crystal & space group & system & method & remark & result \\
\hline
nickel silicide (Ni3Si) & Pm-3m & B_i diffusion, p(B2H6) = p(H2) = 1 bar, assuming a dilute solution and no compound formation & RPBE + harmonic transition-state theory on rescaled r2SCAN geometries and vibrations & not checked against measurements & log10 permeability in atoms/(m·s) at 100 °C 0.5 \\
4-cation-layer unsupported (101) slab of anatase TiO2 (space group I41/amd) & - & lateral cell dimensions optimized, as-cut areas used, no adsorbates & r2SCAN on r2SCAN+rVV10 geometries & not checked against measurements; these methods wrongly put other TiO2 phases below rutile & energy with the rutile-structured bulk (P42/mnm) taken as zero 156.0 meV per cation; parent-crystal energy referenced to the bulk P42/mnm rutile phase -42.5 meV per cation \\
wurtzite AlN with Sc on 12.5% of the cation sites & - & stress-free, one quasi-random Al42Sc6N48 cell & DFT-HSE06 & the same calculation in r2SCAN+rVV10 missed its lab check & high-frequency relative permittivity ε_∞ perpendicular to c 4.37; high-frequency dielectric constant parallel to the c axis 4.56 \\
the reaction IrCp(CO)2* → IrCp(CO)* + CO* on Si-terminated IrSi(011) (axes b < a < c) & - & - & rev-vdW-DF2 & - & Ir-C separation at the saddle point for the dissociating bond 2.63 Å; transition-state imaginary-mode wavenumber with immobile slab atoms, sign dropped 72 cm⁻¹; net adsorbate charge at the transition state from Bader analysis -0.91 e; zero-point vibrational energy correction to the forward reaction barrier -0.01 eV \\
substrate-free HfO2 film 6 cation layers thick, cut parallel to the (-111) plane of the monoclinic P21/c crystal & - & bare, doped with 1 La for Hf and 1 F for O per 44 Å² cell, dopants in the second cation layer & one-shot HSE06 on r2SCAN+rVV10 orbitals and geometries & not checked against measurements & solution energy (taking up hexagonal La2O3 and HF and giving off monoclinic HfO2 and H2O) 0.191 eV per La \\
aqueous [Ge(C3H3O4)(OH)3] & - & tetrahedral, singlet, ligand bound by 1 carboxyl O, protonated at carboxyl O; ligand, in any protonation state: malonate & ωB97M-V/SMD//B3LYP-D4 with no outer waters & - & Ge–ligand Wiberg bond order (carboxyl O donor) 0.60; lowest Wiberg index between germanium and a hydroxo ligand 0.80; maximum Ge–OH Wiberg bond index 0.82 \\
amorphous phase of In-Ga-Zn-O with 5:1:6 cation stoichiometry & - & O atom (bonded to 3 In and 1 Ga at 1.93 to 2.35 Å), defect-free quenched configuration #4 & DFT-r2SCAN & such values missed their lab check; a learned potential made the glass & nuclear quadrupole coupling constant C_Q of ¹⁷O -2.19 MHz; EFG asymmetry parameter η 0.52 \\
α-quartz SiO2 & P3_221 & nearest-neighbor N_O–N_O pair, charge +1, spin 1/2, about C1 symmetry, nucleus: O with 2 Si at 1.59 to 1.64 Å, 3.59 Å from the atom with the most spin & DFT-HSE06 & - & principal component of A(¹⁷O) with the smallest absolute value -11.4 MHz; ¹⁷O A-tensor eigenvalue of intermediate magnitude -11.6 MHz; ¹⁷O principal hyperfine coupling constant (largest in magnitude) -17.6 MHz; A_iso^core(¹⁷O) 1.20 MHz \\
the aqueous cleavage of the Ge-O bond of Ge(OH)3-OSiH3 (a cluster model of SiGe's oxide) by F⁻ & - & 3 further explicit waters, etchant at 1 mol/L, associative path & DLPNO-CCSD(T)/CBS//B3LYP-D4 plus ωB97M-V/SMD solvation & this method missed its lab check; the change with temperature is unreliable & log10(k_Eyring/s⁻¹) per bond at 80 °C with 1 mol/L etchant 2.1 \\
tin tantalum sulfide (SnTaS2) & P6_3/mmc & geometry optimized at the r²SCAN level & PBEsol + Boltzmann transport with a constant mean free path & the same calculation in r2SCAN missed its lab check; may not be converged; so anisotropic that a polycrystal's value can lie far from the mean & Hall carrier density at 295 K from the absolute value of the average Hall coefficient 0.850 ×10²² cm⁻³; Hall mobility μ_H at 295 K per nanometer of mean free path 2.92 cm²/Vs \\
the gas-phase ligand exchange HfCl4 + SiH(CH3)3 → HfHCl3 + SiCl(CH3)3 & - & - & r2SCAN-D4//ωB97X-D3(BJ) & not checked against measurements & molar reaction enthalpy Δ_rH at T = 298 K 88.6 kJ mol⁻¹ \\
atomic N on the N/Ti-terminated TiN(100) surface & - & 1.07 nm² of surface per periodic cell & r2SCAN+rVV10//rev-vdW-DF2 & not checked against measurements; the surface itself rearranges & average formation energy per adsorbate at a coverage of 3.7 nm⁻², relative to gas-phase N2 0.88 eV; average formation energy per adsorbate at a coverage of 5.6 nm⁻², relative to gas-phase N2 0.96 eV; average formation energy per adsorbate at a coverage of 7.5 nm⁻², relative to gas-phase N2 1.00 eV; average formation energy per adsorbate at a coverage of 9.3 nm⁻², relative to gas-phase N2 1.01 eV; average formation energy per adsorbate at a coverage of 11.2 nm⁻², relative to gas-phase N2 1.04 eV \\
clean α-Al2O3(0001) & - & Cl atom (bonded to Zr, and to Al of the surface; Cl-Zr 2.58 Å, Cl-surface Al 2.29 Å) of intact adsorbed ZrCl4, surface coverage 0.73 nm⁻² & PBEsol ΔSCF on r2SCAN+rVV10 geometries & not checked against measurements & Cl 2p3/2 core-level shift with respect to Zr-bound Cl in gaseous ZrCl4 -0.94 eV \\
substitutional Si on Al sites at the Al3Sc(111)/TiN(111) interface (Ti-terminated TiN) & - & one solute atom per 0.87 nm², with TiN strained -3.4% and -3.4% to fit a 1:4 surface-cell match at 0° rotation & DFT-PBEsol & not checked against measurements; an idealized interface, with no sites tried inside the TiN & E_seg at the most stable segregation site, relative to a substitutional site in bulk Al3Sc (negative if bound) -0.35 eV \\
the reaction CH2C(C)NC* → CH2CC* + CN* on Co/Si-terminated CoSi(100) & - & - & rev-vdW-DF2 & not checked against measurements & reaction energy for separately adsorbed reactants and products 0.52 eV \\
2H-MoS2 & P6_3/mmc & Al_Mo & r2SCAN+rVV10 & this charge state isn't settled & Bader charge of the Al atom in charge state 0 2.38 e; Bader charge of the Al atom in charge state -1 2.38 e \\